crystal, symmetry, case, theory, remark, result
interfacial O in the Ir(111)/two-layer graphene coincidence supercell, -, "solute coverage of one atom per 0.83 nm², surface unit cells matched 13:16, relative rotation 13.9°, -0.5% and -0.5% strain on graphene", RPBE+D4, "not checked against measurements; an idealized interface, with no sites tried inside the graphene", segregation energy from a substitutional site in bulk Ir (negative if bound) (most stable site) -4.34 eV
the reaction cyclo[CCH2CH2CHCHCH2CH2CH]* → cyclo[CCH2CH2CHCCH2CH2CH]* + H* on Ir(111), -, -, optB88-vdW//rev-vdW-DF2, the same calculation in rev-vdW-DF2 missed its lab check, activation barrier from the adsorbed reactant 0.25 eV
α-aluminum(III) oxide, R-3c, "H–F defect pair (H_i–F_O), charge -2, C1 symmetry, atom: the defect's H, with 2 Al as neighbours", r2SCAN, -, "on-site force constant (stiffest axis, with all other atoms held) 23.2 eV/Å²; on-site force constant (middle axis, with all other atoms held) 6.62 eV/Å²; on-site force constant (softest axis, with all other atoms held) 3.16 eV/Å²; harmonic zero-point energy with H less that with D 85 meV"
Zn(C2H5)F adsorbed on the Ru(0001) surface, -, -, RPBE//rev-vdW-DF2, the same calculation in rev-vdW-DF2 missed its lab check, "adsorption energy (negative if bound) -0.49 eV; formation energy (against Zn(s), CH4(g), HF(g) and H2(g)) 1.17 eV"
cubic yttrium sesquioxide, Ia-3, "Sn on the Y site (SnY), charge +1, on the Y site with 6 O at 2.28 Å, atom: Y with 6 O at 2.24 to 2.38 Å, 3.5 Å from the defect", HSE06 ΔSCF on r²SCAN geometries, "such values missed their lab check, which had only other elements", core-level Y 3d binding-energy shift (relative to the same site in the perfect crystal) 0.39 eV; core-level Y 3d binding-energy shift (relative to the mean over Y's sites in the perfect crystal) 0.36 eV
cyclo[CH(Si)CHCHCHCH] adsorbed on Sc/Si-terminated ScSi(010) (axes c < a < b), -, -, rev-vdW-DF2, "some starts fell apart, so it may be short-lived", net Bader charge on the adsorbate -0.96 e; work function change on adsorption (one adsorbate per 1.16 nm²) 0.15 eV; highest harmonic wavenumber of the adsorbate 3111 cm-1
tetragonal zirconium(IV) oxide (ZrO2), P42/nmc, "Cu on the Zr site (CuZr), under the most favourable growth conditions for the dopant, Δμ_Cu = -0.47 eV and Δμ_Zr = -8.96 eV relative to the elemental phases", r²SCAN with HSE06 band edges, not checked against measurements, formation energy with Fermi level at valence band top (charge -1) 4.83 eV; formation energy with Fermi level at valence band top (charge -2) 6.84 eV; formation energy with Fermi level at valence band top (charge -3) 10.55 eV; formation energy with Fermi level in mid gap 1.13 eV
Ta at the coincidence interface of Ru(0001) with TiN(001), -, "most stable site, one solute atom per 1.01 nm², matched at 16:11 surface cells, rotated by 4.3°, TiN strained by 3.1% and -0.2%", r2SCAN, "an idealized interface, with no sites tried inside the TiN", shortest Ta-N distance from the solute 2.15 Å; shortest Ta-Ru distance from the solute 2.68 Å; shortest Ta-Ti distance from the solute 2.92 Å; Bader charge of the Ta solute 1.43 e; Voronoi volume of the Ta solute 14.2 Å³
"aqueous conversion of C3H3O4⁻ (singlet, closed by a hydrogen bond from an acidic OH to another of its oxygens, protonated at carboxyl O) to C3H3O4⁻ (singlet, protonated at carboxyl O)", -, "ligand, in any protonation state: malonate", LC-ωPBE-D3(BJ)/SMD//B3LYP-D4 with no outer waters, not checked against measurements, standard Gibbs energy change at 25 °C 27.3 kJ/mol
NiAl(110) bearing 4.3 Cl per nm² on the terrace, -, "etch step *AlCl + *Cl → AlCl2(g) (the Al is an adatom, and takes Cl from the terrace), surface area of 0.92 nm² per cell", rev-vdW-DF2//r²SCAN+rVV10, not checked against measurements, "reaction energy (to the adsorbed products, before desorption) -0.46 eV"
free pair of neutral cobalt and barium atoms, -, "state: lowest found, energy reference: free atoms", scalar-relativistic r²SCAN, not checked against measurements, interaction energy (0.7 Å apart) 684.9 eV; interaction energy (0.8 Å apart) 406.7 eV; interaction energy (0.9 Å apart) 240.4 eV
"dehydrated surface of amorphous SiO2 bearing strained, exposed Si centers and 1.4 free OH groups per square nanometer", -, "reaction Mo(CO)6 → Mo(CO)5* + CO, cell footprint 1.45 nm², gas pressure set to 10 Pa", transition-state theory on optB88-vdW//r²SCAN+rVV10, not checked against measurements; one patch of a glass that a learned potential made; the slab has a lower form, Arrhenius activation energy of desorption of the gaseous product (250 °C) 0.28 eV; log10 of the rate constant of desorption of the gaseous product in s⁻¹ (250 °C) 12.4
bare a-InGaZnO4, -, "O atom (bonded to Ru, and to Zn of the surface) of intact adsorbed RuO4, surface coverage 0.86 nm⁻²", r²SCAN ΔSCF on r²SCAN+rVV10 geometries, "not checked against measurements; one small patch, and a learned potential made the glass", initial-state part of the O 1s shift (relative to O bonded to Ru in gaseous RuO4) 0.06 eV
"Mo(110), with half a layer of O in threefold hollows (2×1)", -, "Ru atom (in C8H8O2Ru; bonded to 4 C, and to O and 3 Mo of the surface) of reacted tricarbonyl(1,3-cyclohexadiene)ruthenium (split into C8H8O2Ru (on Mo and O) and CO (on Mo)), coverage 0.89 per nm²", PBEsol ΔSCF on r²SCAN+rVV10 geometries, "its lab check passed, but had no case like this; its calibration, in a metal, may not carry over; other products may be lower; less sure for a transition metal in a compound", "core-level Ru 3d5/2 binding energy (from the Fermi level, calibrated to one measured line) 280.15 eV"
first intermediate for Si-Ge bond breaking with aqueous OH⁻ as the etching species (SiGe represented by the SiH2(OH)-Ge(GeH3)3 cluster), -, "3 further explicit waters, etchant at 1 mol/L, associative path; at this point: adduct", ωB97M-V/SMD//B3LYP-D4, -, Si-Ge Wiberg bond order (bond to the leaving group) 0.84; intrinsic atomic orbital charge on the central Si 0.98 e; intrinsic atomic orbital charge on the leaving Ge -0.20 e
amorphous In-Ga-Zn oxide (In:Ga:Zn = 1:3:6), -, "O atom (bonded to 1 In, 1 Ga and 2 Zn; 2.89 Å from the defect) at an O vacancy holding two H (charge +2; as one H on metal and a hydroxyl; the missing O was bonded to 1 Ga and 3 Zn; nearest metals Ga at 1.8 Å, Zn at 2.1 Å, Zn at 2.3 Å, Zn at 2.8 Å and Zn at 3.3 Å)", r2SCAN, such values missed their lab check; a learned potential made the glass; the structure isn't a minimum in HSE06, quadrupole coupling C_Q of ¹⁷O 2.89 MHz; field-gradient asymmetry η 0.47
bare Cu(111), -, "bis(cyclopentadienyl)ruthenium adsorbed on a full inhibitor layer of pyridine (bound by pyridine → C5H4N* + ½ H2; 4.7 per nm²), 1.48 nm² cell, gas at 10 Pa", transition-state theory on r²SCAN+rVV10, not checked against measurements; with estimated vibrations, "log10 of the equilibrium fractional coverage by the intact molecule, ignoring reactions (250 °C) -7.4"
zinc-blende Si0.5Ge0.5, -, "vacancy–C defect pair (VSi–CSi), atomically ordered alloy, net magnetization 0 μB/cell (q = 0), 1 μB/cell (q = -1)", r2SCAN, "the same atoms are lower as another defect; the spin is unsure; the carrier changes its orbital on the way; such barriers missed their lab check, and real ones can be far lower", Marcus capture barrier (electron capture at charge 0) 0.42 eV
an O vacancy near the interface of amorphous SiO2 on amorphous InGaZnO4, -, "6.3 Å into the amorphous InGaZnO4 from interface 2, total charge +2, reaction: H in the O vacancy + H on a nearby anion → the vacancy + H2", r2SCAN, one path at one site in one model; the end is hardly a minimum; not checked against measurements, reverse barrier 0.02 eV
bare W(110) versus amorphous Al2O3 with 7.2 OH per nm², -, "initial uptake of WOCl4 with no inhibitor, precursor at 10 Pa", transition-state theory on rev-vdW-DF2//r²SCAN+rVV10 (no better than guessing on published processes), "this method missed its lab check on sticking probabilities; first steps on ideal surfaces, not a film's selectivity; one patch of a glass that a learned potential made; the slab has a lower form; this approach missed its lab check on selectivity; uptake on Al2O3 may be too high; uptake on W(110) may be too high", log10 of the uptake rate on W(110) over that on Al2O3 (250 °C) 0.0; log10 of the uptake rate on W(110) over that on Al2O3 (400 °C) 0.0; log10 of the uptake rate on W(110) over that on Al2O3 (550 °C) 0.0
"one Ir atom on free-standing monolayer 1T-SnS2 with two S vacancies, one in each face and as close as they can be", -, -, RPBE on r²SCAN+rVV10 geometries, the same calculation in r2SCAN+rVV10 missed its lab check, "binding energy (at its deepest site, against the free atom, positive if bound) 6.01 eV; energy relative to the free atom (at the transition state for passing through) -3.81 eV; energy relative to an adatom on the pristine sheet (at its deepest site) -1.02 eV; energy relative to an adatom on the pristine sheet (at the transition state for passing through) 1.18 eV"
monoclinic hafnium(IV) oxide, -, "N on the O site (NO), O site in a shell of 3 Hf, mean radius 2.08 Å, charge states +1 and 0 with net moments of 0 μB and 1 μB respectively", r2SCAN, one charge is never the lowest (negative U); this method missed its lab check, transition level above valence band (+1/0) 0.79 eV; transition level below conduction band (+1/0) 3.79 eV
aqueous cleavage of the Si-Si bond of SiH3-SiH3 (a cluster model of silicon) by water (helped by H3PO4), -, "direct mechanism with no adduct intermediate, 3 additional explicit waters, etchant concentration 1 mol/L", ωB97M-V/SMD//B3LYP-D4, this method missed its lab check, "Gibbs energy barrier at 25 °C (largest rise from the reactants or any minimum reached first) 143.2 kJ/mol; log10 of the Eyring rate per bond in s⁻¹ (25 °C, 1 mol/L of etchant) -12.3; log10 of the second-order Eyring rate constant per bond in L mol⁻¹ s⁻¹ (25 °C, dilute limit) -12.3"
amorphous In2O3, -, "O atom (neighbours In at 2.08 Å (which has 5 O), In at 2.15 Å (5 O), In at 2.22 Å (5 O)), defect-free, quenched sample 3, 1 eV broadening, energy scale calibrated to ZnO's measured peak", r²SCAN with half a core hole, such values missed their lab check; a learned potential made the glass, onset of the O K-edge absorption (where the cross-section reaches 0.25 Mb) 530.91 eV; centroid of the O K-edge absorption (over 528 to 548 eV) 538.08 eV; peak energy of the O K-edge absorption (1st of 3 peaks) 532.9 eV; peak energy of the O K-edge absorption (2nd of 3 peaks) 536.6 eV; peak energy of the O K-edge absorption (3rd of 3 peaks) 542.5 eV